Computed values

When gaseous HgI2 (from the crystal with space group Cmc21, 2 formula units per primitive cell) is calculated with rev-vdW-DF2, the electric dipole moment is 0.00 D, the lowest harmonic vibrational frequency is 49 1/cm and the mean Hg-I bond length is 2.600 Å.

We ran rev-vdW-DF2//r2SCAN+rVV10 on the reaction O-H* + SiMe3(NMe2) → O-SiMe3* + HNMe2 (SiMe3(NMe2) = (dimethylamino)trimethylsilane) on OH-terminated wurtzite ZnO(0001) with a bridging hydroxyl density of 5.6 nm⁻² (1.08 nm² supercell) (remark: not checked against measurements; the polar slab has an unscreened field) and found that its final-state energy with products adsorbed, relative to reactants at infinite separation is -1.30 eV, its reaction energy including product desorption, relative to the separated reactants is -0.81 eV, its overall reaction energy, separated reactants to separated products (annealed surface) is -0.87 eV and its gaseous product desorption energy is 0.50 eV.

When a Hf atom (bonded to 6 O at 2.04 to 2.22 Å; 2.2 Å from the defect's centre; 1.5 Å into the orthorhombic Hf0.5Zr0.5O2 from the interface) at an O vacancy (charge +2; 0.4 Å into the orthorhombic Hf0.5Zr0.5O2 from the interface) in a stack of layer of (100)-oriented o-Hf0.5Zr0.5O2 with an amorphous SiO2 underlayer is calculated with HSE06 ΔSCF (remark: atoms' shifts narrowly missed their lab check; one small model of the interface; the alloy is an ordered stand-in; atoms move off their sites; the frozen core made Hf's shifts 21% too large in test molecules), the core-level Hf 4f binding-energy shift (relative to the mean line inside the orthorhombic Hf0.5Zr0.5O2 without the defect) is 0.97 eV.

We ran DFT (PBEsol) on charge-compensated Mg-doped tetragonal ZrO2 (P42/nmc) with Mg on 6.25% of cation sites and vacancies on 3.12% of O sites (in-plane lattice fixed to the polar phase's (001) plane at 0% biaxial strain, most stable orientation of this phase, one Zr30Mg2O62 special quasirandom structure) (remark: not checked against measurements; the tetragonal cell is distorted, and is tetragonal only on average) and found that its mean high-frequency relative permittivity is 5.36.

We ran rev-vdW-DF2 on the reaction SiF2CH3* → SiFCH3* + F* on Si-terminated CoSi2(111) (remark: not checked against measurements) and found that its reaction energy with each species adsorbed separately is 0.32 eV.

When tolbachite (CuCl2) (C2/m) is calculated with RPBE//rev-vdW-DF2 (remark: not checked against measurements; open d shells are described poorly without a U), the E_f is -0.46 eV atom⁻¹. In experiments on it, the formation enthalpy is -0.7463 eV/atom.

We ran B2GP-PLYP-D3(BJ)//ωB97X-D3(BJ) on gaseous BH(NH3) (name: amminehydridoboron) (remark: not checked against measurements; the ion is at best metastable) and found that its VDE of the anion (dissociated into weakly bound fragments) is 0.44 eV.

When a Cl atom (bonded to Si, and to Ti of the surface; Cl-Si 2.12 Å, Cl-surface Ti 2.77 Å) of intact adsorbed Si(nPr)Cl3 on bare (100) face of TiN (at a coverage of 0.86/nm²) is calculated with PBEsol ΔSCF on r2SCAN+rVV10 geometries (remark: not checked against measurements; at best metastable, as a reacted form is lower; a bond of the surface opens), the core-level Cl 2p3/2 binding-energy shift (relative to Cl bonded to Si in gaseous Si(nPr)Cl3, after adding the adsorbate-free surface's work function) is -2.86 eV.